[ωB97M-V/SMD//B3LYP-D4 with no outer waters] [WOF3(OH)(H2O)] dissolved in water, distorted octahedron, spin multiplicity 1: smallest WBI between W and a bonded F atom = 0.63, largest W–F Wiberg bond order = 0.67, W–O(oxo) WBI = 1.87, W-OH bond order (Wiberg) = 0.99, Wiberg bond index between tungsten and the aqua ligand = 0.21